First-principles data

amorphous SiO2 with 4.1 OH per nm², carrying the product of Ru(chd)(CO)3 → Ru(chd)(CO)2* + CO, reaction Ru(chd)(CO)2* + H2 → RuH(CO)2(chd·H)*, 1.45 nm² cell by ωB97M-V//r2SCAN+rVV10 (remark: not checked against measurements; one patch of a glass that a learned potential made; the precursor's own reaction is doubtful; the slab has a lower form) → activation barrier from the adsorbed state 1.75 eV, ΔE$_{TS}$ (vs. separated reactants) 1.72 eV, E(adsorbed products) − E(separated reactants) -0.23 eV
Ge(100)-2×1 covered by SH and H (one each per dimer), same-side SH arrangement along the dimer row, reaction S-H* + MoO2Cl2 → S-MoO2Cl* + HCl (first ligand exchange), periodic surface cell, 1.28 nm² by rev-vdW-DF2//r2SCAN+rVV10 (remark: r2SCAN+rVV10 missed its lab check on barriers) → activation energy from the adsorbed state 0.64 eV, relative energy of the transition state (zero = separated reactants) 0.12 eV, reverse activation barrier measured from the adsorbed final state 0.20 eV, maximum uphill energy along the full pathway through desorption, from any state to any later one 0.64 eV
hydrogen-terminated silicon (110) with one Si-H bond per top-layer atom, etch step (*Si)(*SiH)SiCl2 → the surface without it + SiCl2(g) (SiCl2 leaving; once the site has reacted with 1 HCl), supercell cross-section 1.25 nm² by RPBE//r2SCAN+rVV10 (remark: r2SCAN+rVV10 missed its lab check on barriers) → reaction barrier height 0.91 eV, E(TS) − E(adsorbed products) 0.71 eV
Si0.5Ge0.5(100)-(2×1), with one Cl on each dimer atom, reaction GeH4 → GeH3* + H*, 1.22 nm² cell by r2SCAN+rVV10 (remark: this method missed its lab check on barriers; one random arrangement of the alloy) → activation barrier from the adsorbed state 1.79 eV, ΔE$_{TS}$ (vs. separated reactants) 1.65 eV